Calculated properties

Task: estimate the optB88-vdW//rev-vdW-DF2 result for the reaction Rh(cod)(Cp)* + O* → Rh(cyclo[CH2CH2CHCHCH2CHCHCH])(Cp)* + OH* on Rh(211) precovered with 7.9 O per nm² (1.78 nm² cell, cod: 1,5-cyclooctadiene) (remark: the same calculation in rev-vdW-DF2 missed its lab check on clean surfaces' barriers; the barrier may be too high, as the path starts above the reactants' lowest state; the layer rearranges into a higher form than its reference, and a lower one may exist; the clean surface's cell may differ in width; it binds differently on the clean surface).
Answer: energy of the transition state less that on the clean surface, both relative to the gas 2.43 eV

Q: What does r2SCAN+rVV10//rev-vdW-DF2 give for bond cleavage in CH3CH(CH3)OH* to yield CH3CH(CH2)OH* and H* on Mo(110) with an acetylacetonate adlayer of 2.3 ligands nm⁻² (1.75 nm² cell, acac: acetylacetonate) (remark: the same calculation in rev-vdW-DF2 missed its lab check on clean surfaces' barriers; the layer has a lower arrangement that the search missed; the clean surface's cell may differ in width)?
A: The energy of the transition state less that on the clean surface, both relative to the gas is 0.45 eV.

Q: What does RPBE//rev-vdW-DF2 give for the reaction Ru(Me-amd)2(CO)2* → Ru(CH3NC(CH3)NCH2)(Me-amd)(CO)2* + H* on Ru(10-15) precovered with 11.8 H per nm² (1.69 nm² cell, Me-amd: N,N'-dimethylacetamidinate) (remark: it binds differently on the clean surface)?
A: The energy of the transition state less that on the clean surface, both relative to the gas is 1.98 eV.

Task: estimate the optB88-vdW//rev-vdW-DF2 result for the reaction Ir(EtCp)(cod)* → Ir(cyclo[C(CHCH3)CHCHCHCH])(cod)* + H* on Ir(111) precovered with 3.7 CO per nm² (1.61 nm² cell, cod: 1,5-cyclooctadiene) (remark: the same calculation in rev-vdW-DF2 missed its lab check on clean surfaces' barriers; it binds differently on the clean surface).
Answer: energy of the transition state less that on the clean surface, both relative to the gas -0.11 eV